First-principles data

Formula	Space group	Theory	Result
spinel CdCr2S4	Fd-3m	hybrid DFT (HSE06)	calculated E_g (direct) 2.14 eV
PdIr₅	Cmmm	DFT (r2SCAN)	bare intraband plasma frequency ħω_p 7.17 eV; smallest eigenvalue of the unscreened plasma frequency tensor 6.19 eV; plasmonic quality factor −ε_1/ε_2 at 633 nm 0.78; solar absorptance of an opaque sample 20 %; light transmittance τ_v of a 10 nm layer 10 %; spectral width of the hyperbolic regime 0.00 eV
CeRaCl₄	C2/c	r²SCAN+U	atomic volume 31.5 Å³/atom
Fe₆MnV	Pm-3	DFT (r2SCAN)	stiffness matrix element C11 359 GPa; stiffness matrix element C12 37.8 GPa; stiffness matrix element C44 65.2 GPa
Sr2Ga3Al	P-6m2	DFT (r2SCAN)	L* 70; CIELAB a* (+ red, − green) 16; CIE 1976 b* coordinate 4; metric chroma C*_ab 16
LuCa₂SbO₆	C2/m	DFT (r2SCAN)	hole effective mass at 15° from the normal to the bc plane 1.8 m₀; hole eff. mass (b direction) 1.9 m₀; m_h* (15° from c) 4.8 m₀
NdRbTe₂	R-3m	r²SCAN+rVV10	average atomic basin volume of rubidium from Bader analysis 29.8 Å3; average atomic basin volume of neodymium from Bader analysis 21.7 Å3; average atomic basin volume of tellurium from Bader analysis 52.0 Å3
CoGdKO₃	Cmcm	r²SCAN+U	average atomic basin volume of potassium from Bader analysis 20.9 Å3; average atomic basin volume of gadolinium from Bader analysis 15.1 Å3; average atomic basin volume of cobalt from Bader analysis 11.1 Å3; average atomic basin volume of oxygen from Bader analysis 17.6 Å3
Cr₂GeO₄F₂	Pnma	r²SCAN+U	K_0 123 GPa
Ru₂Ca₂Si₂C	C2/m	DFT (r2SCAN)	intensity reflection coefficient at 450 nm 46 %; intensity reflection coefficient at 550 nm 42 %; intensity reflection coefficient at 633 nm 43 %; intensity reflection coefficient at 650 nm 43 %
NH4LuCl4	C2/c	r²SCAN+rVV10	energy above the convex hull 5 meV per atom; atomization energy per atom 3.86 eV per atom; volumetric mass density 3.12 g/cm^3
K2CaCl4	Pbam	r²SCAN+rVV10	energy above the convex hull 1 meV per atom; atomization energy per atom 3.86 eV per atom; volumetric mass density 2.14 g/cm^3